When a 2D slab of Pt2 S10 Sn3 in No. 12 (1 monolayer) is calculated with r2SCAN+rVV10, the computed direct band gap is 2.040 eV.

When LaCu6Si2 in P4/mmm is calculated with PBEsol, the formation energy per atom is -0.31 eV atom⁻¹.

We ran HSE06 on a copper-on-iron substitution in Fe4 Ga1 Sc1 in No. 216 (1/16 substitution) and found that its electronic DOS in a window of about ±0.4 eV centered on the Fermi energy is 0.405 states/eV per atom, its spin polarization P close to the Fermi level is -24.89 %, its total magnetization of the cell is 39.56 Bohr magnetons and its largest single-site spin moment (m_max) is 3.047 Bohr magnetons.

We ran r2SCAN+SOC on Si substituting for Ga (site 3 of 4) in Ga7AlSb8 in Amm2 (1 in 14) (remark: doubtful: it includes the strain energy of another functional's geometry) and found that its substitutional energy is 1.34 eV.

When the (110) face of Ca1 In2 Ni2 in No. 12 (11.1 Å thick film) is calculated with rev-vdW-DF2, the work function is 4.26 eV.

When the (010) face of Co4 Ni1 Ru1 in No. 38 (6.3 Å thick film) is calculated with HSE06 (remark: doubtful), the work function is 4.30 eV.

When Pb substituting for Tl (site 1 of 2) in KNaTl2Br4 in P2/m (1 in 8) is calculated with BLYP, the computed width of the largest electronic gap close to EF is 1.964 eV and the computed E_LUMO − E_HOMO is 0.205 eV.

When a (0001) surface slab of Nb1 Ru3 (about 9 Å thick, with cobalt in place of the outermost ruthenium) is calculated with PBEsol, the computed VBM–CBM gap is 0.00 eV.